| crystal | method | remark | result |
|---|---|---|---|
| single Mn atom on freestanding 1T-SnS2 monolayer with one S vacancy in the top S layer | rev-vdW-DF2 on r2SCAN+rVV10 geometries | the same calculation in r2SCAN+rVV10 missed its lab check | ΔE_TS for atom permeation, referenced to the gas-phase atom -3.23 eV; energy relative to an adatom on the pristine sheet at the transition state for passing through 0.19 eV |
| single Ni adatom on suspended monolayer 1H (trigonal prismatic) MoS2 with one Mo site occupied by Nb | RPBE on r2SCAN+rVV10 geometries | the same calculation in r2SCAN+rVV10 missed its lab check; the path crosses beside the opening | ΔE_TS for atom permeation, referenced to the gas-phase atom 0.45 eV; energy relative to an adatom on the pristine sheet at the transition state for passing through 3.09 eV |
| single W atom on suspended single-layer InSe with one V_Se in the top face | r2SCAN+rVV10 | this method missed its lab check; may not be converged; the highest hop lies on one face, not in the crossing | ΔE_TS for atom permeation, referenced to the gas-phase atom -1.71 eV; transition-state energy for passing through the sheet, relative to bulk W 6.65 eV; energy relative to an adatom on the pristine sheet at the transition state for passing through -0.50 eV |
| single Na atom on freestanding pristine monolayer 1T-HfS2 | HSE06+rVV10 on r2SCAN+rVV10 geometries | the same calculation in r2SCAN+rVV10 missed its lab check; may not be converged | ΔE_TS for atom permeation, referenced to the gas-phase atom 3.07 eV |
| one Fe atom on free-standing graphene with a six-atom hole (one ring) whose 6 rim atoms each carry one F | RPBE on r2SCAN+rVV10 geometries | the same calculation in r2SCAN+rVV10 missed its lab check | ΔE_TS for atom permeation, referenced to the gas-phase atom 0.41 eV; energy relative to an adatom on the pristine sheet at the transition state for passing through 0.39 eV |
| single Pd atom on freestanding pristine monolayer 1T-ZrS2 | rev-vdW-DF2 on r2SCAN+rVV10 geometries | the same calculation in r2SCAN+rVV10 missed its lab check; may not be converged | ΔE_TS for atom permeation, referenced to the gas-phase atom -1.19 eV |
| one Nb atom on free-standing pristine monolayer 1H-MoS2 | RPBE on r2SCAN+rVV10 geometries | the same calculation in r2SCAN+rVV10 missed its lab check | ΔE_TS for atom permeation, referenced to the gas-phase atom 0.21 eV |
| Ti/1H-WSe2 free-standing monolayer with two adjacent top-face Se monovacancies (one Ti atom) | RPBE on r2SCAN+rVV10 geometries | the same calculation in r2SCAN+rVV10 missed its lab check; the top is a crossing of two electronic states | ΔE_TS for atom permeation, referenced to the gas-phase atom -1.30 eV; energy relative to an adatom on the pristine sheet at the transition state for passing through -0.12 eV |
| Ca/1H-MoS2 free-standing monolayer with two adjacent top-face S monovacancies (one Ca atom) | HSE06+rVV10 on r2SCAN+rVV10 geometries | the same calculation in r2SCAN+rVV10 missed its lab check | ΔE_TS for atom permeation, referenced to the gas-phase atom 1.96 eV; energy relative to an adatom on the pristine sheet at the transition state for passing through 3.51 eV |
| single Re atom on freestanding pristine monolayer 1T-PtSe2 | HSE06+rVV10 on r2SCAN+rVV10 geometries | the same calculation in r2SCAN+rVV10 missed its lab check; may not be converged; a second code binds it more weakly | ΔE_TS for atom permeation, referenced to the gas-phase atom -2.81 eV |
| single Sr atom on freestanding pristine monolayer 1T-ZrS2 | r2SCAN+rVV10 | this method missed its lab check; may not be converged | ΔE_TS for atom permeation, referenced to the gas-phase atom 1.43 eV; transition-state energy for passing through the sheet, relative to bulk Sr 3.41 eV |
| single W atom on freestanding 1T-HfSe2 monolayer with one Se vacancy in the top Se layer | rev-vdW-DF2 on r2SCAN+rVV10 geometries | the same calculation in r2SCAN+rVV10 missed its lab check; may not be converged | ΔE_TS for atom permeation, referenced to the gas-phase atom -3.59 eV; energy relative to an adatom on the pristine sheet at the transition state for passing through 1.33 eV |